formula, system, method, remark, equilibrium trap charge state with the Fermi level at E_v of In₀.₅Ga₀.₅As [e], "q(E_F = E_CBM), In₀.₅Ga₀.₅As [e]"
a Ga dangling bond (backed by three As) with Si in place of the Ga near the interface of Al2O3 on In0.5Ga0.5As(110), "0.8 Å into the In0.5Ga0.5As from interface 2, the lower (110) face of In0.5Ga0.5As against Al2O3", HISS, one site in one model; shallow levels aren't counted, 2, 0.00